- R-3m PdCoO2(01-15) on Pnma Sr3GeO(010): r2SCAN+rVV10 shortest distance across 1.93 Å
- Im-3m Na(110) on R-3m KErS2(0001), fit 4: r2SCAN+rVV10 shortest distance across 2.68 Å, interface dipole 2.12 eV
- Pnnm Pd2B(010) on R-3 La4Ti3O12(01-12): r2SCAN+rVV10 shortest distance across 2.12 Å, interface dipole 1.92 eV
- TiB2(0001) on a Sb2S3(100) substrate: r2SCAN+rVV10 shortest distance across 2.33 Å, interface dipole -0.537 eV
- CaMg2Sb2(10-11) on a SiC2N4(111) substrate, lattice match 2: r2SCAN+rVV10 shortest distance across 1.99 Å
- W2C(010) on a Ca3PN(110) substrate: r2SCAN+rVV10 shortest distance across 1.85 Å, interface dipole 3.90 eV
- W2B(001) on a MoSe2(0001) substrate: r2SCAN+rVV10 shortest distance across 2.53 Å, interface dipole 0.529 eV
- NiAl(110) on a ZrSe2(0001) substrate: r2SCAN+rVV10 shortest distance across 2.40 Å, interface dipole -0.348 eV
- Ta(110) on a GeS(100) substrate: r2SCAN+rVV10 shortest distance across 2.40 Å, interface dipole -0.188 eV
- NbP(101) on an InGaAs2(100) [zincblende (110)] substrate: r2SCAN+rVV10 shortest distance across 2.39 Å, interface dipole -0.173 eV
- P-6m2 MoP(10-10) on Pmn21 Cu2MgSiSe4(010): r2SCAN+rVV10 shortest distance across 2.23 Å, interface dipole 0.871 eV
- Pd3Te2(010) on a tetragonal BaTiO3(100) substrate: r2SCAN+rVV10 shortest distance across 2.32 Å, interface dipole -0.0652 eV
- Nb3S4(11-20) on a BaHI(001) substrate: r2SCAN+rVV10 shortest distance across 2.95 Å, interface dipole 0.456 eV
- W2C(010) on a Ca2Ga2O5(010) substrate: r2SCAN+rVV10 shortest distance across 1.90 Å, interface dipole 0.228 eV
- P63/mmc Sr(0001) on R-3 Zn2SiO4(21-31): r2SCAN+rVV10 shortest distance across 2.30 Å, interface dipole -1.07 eV
- HfN(100) on a BeTe(110) substrate: r2SCAN+rVV10 shortest distance across 2.74 Å, interface dipole -1.77 eV